{"formula": "Al2Zn3Te6", "sg": "R3", "case": "neutral Al vacancy (VAl) (site 2 of 2), cell size N_atoms = 33", "xc": "DD-RSH-CAM", "theoretical widest band gap in the vicinity of the Fermi level [eV]": 1.836, "theoretical gap between the highest occupied and lowest unoccupied levels [eV]": 0.000, "M_tot per cell [μ_B]": 1, "maximum site-projected spin moment [μ_B]": 0.157}
{"formula": "TlRuF6", "sg": "R-3", "case": "Pb substitutional on Ru (PbRu), 1/4 substitution", "xc": "r²SCAN+rVV10", "theoretical widest band gap in the vicinity of the Fermi level [eV]": 0.736, "theoretical gap between the highest occupied and lowest unoccupied levels [eV]": 0.000}
{"formula": "AlInSc2N4", "sg": "Cmmm", "case": "Cd substitutional on Sc (CdSc), 1/8 substitution", "xc": "PBEsol", "theoretical widest band gap in the vicinity of the Fermi level [eV]": 1.254, "theoretical gap between the highest occupied and lowest unoccupied levels [eV]": 0.000}
{"formula": "LiCsTeCl6", "sg": "P312", "case": "neutral Cl interstitial (Cl_i), cell size N_atoms = 27", "xc": "LAK", "remark": "doubtful: the cell, or its vacuum, may be too small for this result", "theoretical widest band gap in the vicinity of the Fermi level [eV]": 2.435, "theoretical gap between the highest occupied and lowest unoccupied levels [eV]": 0.000}
{"formula": "Hg2Cd2SSe3", "sg": "P3m1", "case": "neutral S antisite on the Se site (SSe) (site 1 of 3), cell size N_atoms = 32", "xc": "HSE06", "theoretical widest band gap in the vicinity of the Fermi level [eV]": 0.588, "theoretical gap between the highest occupied and lowest unoccupied levels [eV]": 0.588}
{"formula": "Al3Ga2In2Sb7", "sg": "Imm2", "case": "B substitutional on Al (BAl) (site 1 of 2), 1/6 substitution", "xc": "HSE06", "theoretical widest band gap in the vicinity of the Fermi level [eV]": 0.912, "theoretical gap between the highest occupied and lowest unoccupied levels [eV]": 0.912}
{"formula": "delafossite InCuO2", "sg": "R-3m", "case": "Gd substitutional on In (GdIn), 1/7 substitution", "xc": "HSE06", "theoretical widest band gap in the vicinity of the Fermi level [eV]": 1.950, "theoretical gap between the highest occupied and lowest unoccupied levels [eV]": 1.950, "M_tot per cell [μ_B]": 7, "maximum site-projected spin moment [μ_B]": 6.925}
{"formula": "Al4GaIn3Sb8", "sg": "Pm", "xc": "HSE06", "theoretical widest band gap in the vicinity of the Fermi level [eV]": 0.947, "theoretical gap between the highest occupied and lowest unoccupied levels [eV]": 0.947}
{"formula": "VMg2O3", "sg": "Immm", "xc": "B3PW91", "theoretical widest band gap in the vicinity of the Fermi level [eV]": 3.532, "theoretical gap between the highest occupied and lowest unoccupied levels [eV]": 3.532, "maximum site-projected spin moment [μ_B]": 2.564}
{"formula": "Ge4Si7C", "sg": "R3", "xc": "r2SCAN", "theoretical widest band gap in the vicinity of the Fermi level [eV]": 0.329, "theoretical gap between the highest occupied and lowest unoccupied levels [eV]": 0.329}
{"formula": "AlMg2NaS4", "sg": "I-42m", "xc": "PBEsol", "theoretical widest band gap in the vicinity of the Fermi level [eV]": 3.261, "theoretical gap between the highest occupied and lowest unoccupied levels [eV]": 3.261}
{"formula": "RuLaBa2O6", "sg": "P-1", "case": "N substitutional on O (NO) (site 3 of 3), 1/24 substitution", "xc": "HSE06", "remark": "not the ground state", "theoretical widest band gap in the vicinity of the Fermi level [eV]": 1.786, "theoretical gap between the highest occupied and lowest unoccupied levels [eV]": 1.786, "M_tot per cell [μ_B]": 9, "maximum site-projected spin moment [μ_B]": 1.876}